| compound | space group | expt. | method | result |
|---|---|---|---|---|
| Ge2 La1 O24 Sr7 V6 | R-3m, #166 | - | r2SCAN | computed band gap 0.00 eV |
| Co1 Mg1 Sb2 | R-3m, #166 | - | r2SCAN+rVV10 | magnetic moment 0.00 μB/atom |
| Ca2 Cu1 O6 Ta1 | P2_1/c, #14 | - | r2SCAN | formation energy -2.64 eV/atom |
| Mg1 Mn2 Zn1 | P3m1, #156 | - | r2SCAN | formation energy -0.02 eV/atom |
| Be3 Co1 Ni2 | P-3m1, #164 | - | r2SCAN | shear modulus 140 GPa; Young's modulus 342 GPa |
| Cu4 Mo1 O5 | I-4, #82 | - | r2SCAN | volume 13.6 Å³/atom |
| Ir1 O5 Sr2 | P2_1/c, #14 | - | HSE06 | computed least direct gap 2.10 eV; density 6.81 g/cm³; energy above competing phases 2 meV/atom |
| Al2SiO5 | C2/c | Al2SiO5 (β): density 3.25 g/cm³ | r2SCAN | density 3.70 g/cm³; cohesive energy 6.43 eV/atom |
| Sn3BN5 | Pbam | - | r2SCAN | density 7.01 g/cm³; cohesive energy 4.58 eV/atom |
| WMn4Fe | Cmmm | - | r2SCAN | density 9.38 g/cm³; energy above competing phases 133 meV/atom; cohesive energy 4.12 eV/atom; states at Fermi level 0.72 per eV per atom |
| Ga2 O4 Se1 Ti1 | Pba2, #32 | - | r2SCAN+U+rVV10 | volume 13.2 Å³/atom |
| C1 Cr1 Ni1 | C2/m, #12 | - | r2SCAN | magnetic moment 0.00 μB/atom |
| Cr1 Ir1 Si2 | P2_1/c, #14 | - | r2SCAN | formation energy -0.48 eV/atom |
| Au3 Os5 Ta24 | C222, #21 | - | r2SCAN | formation energy -0.29 eV/atom |
| FeCoPt2 | P4/mmm | - | r2SCAN | formation energy -0.24 eV/atom |
| Al2Mo4O9 | P-3c1 | - | r2SCAN+U | formation energy -2.39 eV/atom |
| Ca1 Ge2 Mg1 | P2_1/c, #14 | - | r2SCAN | magnetic moment 0.00 μB/atom |
| Br5 Ga3 | Cmcm, #63 | - | r2SCAN+rVV10 | magnetic moment 0.00 μB/atom |
| SrZnSb3 | P4/nmm | - | r2SCAN | volume 29.9 Å³/atom |
| Co2 N5 Ta1 Zr2 | Cm, #8 | - | r2SCAN+rVV10 | formation energy -1.16 eV/atom |
| Gd1 In2 O4 | R3m, #160 | - | PET-OMat, harmonic, on a structure that the potential relaxed and DFT didn't | lowest optical phonon at Γ (negative if imaginary) by a learned potential 39 cm⁻¹; highest phonon at Γ without the LO shift by a learned potential 606 cm⁻¹; lowest phonon among the waves that double the cell (negative if imaginary) by a learned potential 21 cm⁻¹; most imaginary phonon (negative, or 0 if there is none) by a learned potential 0 cm⁻¹; top of the phonon spectrum by a learned potential 606 cm⁻¹; mean phonon frequency by a learned potential 271 cm⁻¹ |
| Cu1 O6 Sc3 | Pbam, #55 | - | r2SCAN | volume 11.4 Å³/atom |
| BeAlMoO4 | Pnma | - | r2SCAN+U | bulk modulus 218 GPa |
| O1 Se4 Sn1 Sr3 | Cmcm, #63 | - | r2SCAN | volume 32.4 Å³/atom |